Calculated properties

MgLa2SiO6 [R-3, no. 148] / HSE06 / calculated minimum direct energy gap: 5.782 eV / directional harmonic mean hole mass ⟨1/mh*⟩⁻¹: 1.720 m_e
Ba2YAgO4 (barium yttrium silver oxide) [P4/mmm, no. 123], at 5 GPa / r²SCAN / cell volume per atom: 19.1 Å3/atom
Ag4Sn intermetallic [C2/m, no. 12] / HSE06 / cell volume per atom: 18.7 Å3/atom
In2Ga2AsSb3 [R-3m], -1.5% uniaxial strain along [0001] / r²SCAN-L / calculated Eg: 0.00 eV
Mg3Sc2O6 (magnesium scandium oxide) [R3m, no. 160] / evGW@r²SCAN / calculated minimum direct energy gap: 6.156 eV
Pd3Sn7 intermetallic [Im-3m, no. 229] / rev-vdW-DF2 / average DOS within approximately ±0.4 eV of the Fermi level: 0.516 states/eV per atom
Ta2IrAl5 [C2/m] / GGA-PBEsol / average DOS within approximately ±0.2 eV of the Fermi level: 0.528 states/eV per atom
Mg2SiO4 [P-3m1, no. 164], -1.5% uniaxial strain along [1-100] / r²SCAN / strong-absorption onset (α = 10 μm⁻¹): 6.899 eV / 589 nm reflectivity: 5.969 % / refractive index n (λ = 589 nm): 1.647 / k at 589 nm: 0.000 / refractive index n (λ = 193 nm): 1.887 / k at 193 nm: 0.076; vs experimental value: unstrained Mg2SiO4 (forsterite): refractive index 1.67 (at 589 nm, single value for birefringent crystal)
PbCd2SSe2 [Imm2, no. 44] / TPSS / formation energy: -0.50 eV per atom
PtCuF4 (platinum copper fluoride) [Immm, no. 71], +1.5% uniaxial strain along [100] / PET-OMat-S (machine-learned potential) / cell volume per atom: 13.8 Å3/atom
NbPdAg intermetallic [I4mm, no. 107] / r²SCAN / cell volume per atom: 16.6 Å3/atom
C26H12Te8 [P-1, no. 2] / PBEsol+D3 (remark: doubtful) / electron effective mass: 2.84 m_e